Computed values

With r2SCAN+D4, we obtain for MoO4H2 (Cmc21, no. 36) a magnetic moment of 0.00 μB per atom. With r²SCAN, we obtain for MnRhSn (P4/nmm) a magnetic moment of 1.43 μB per atom. Calculations on Ag4Y5KO10 (P63/mmc, no. 194) with r²SCAN yield a magnetic moment of 0.00 μB per atom. With r2SCAN+rVV10, we obtain for V2Cr3Li3S8 (P-3m1, no. 164) a magnetic moment of 0.56 μB per atom. With r2SCAN+rVV10, we obtain for SbAs2Se3Cl3 (P31m, no. 157) a magnetic moment of 0.00 μB per atom. With PBEsol, we obtain for NaSbO3 (Fd-3m) a magnetic moment of 0.00 μB per atom. With r²SCAN, we obtain for WNi2Os (Pmmn) a magnetic moment of 0.00 μB per atom. Calculations on Ni3Ca2Li3N3 (P-62m, no. 189) with r²SCAN (remark: the magnetic order is undecided) yield a magnetic moment of 0.14 μB per atom.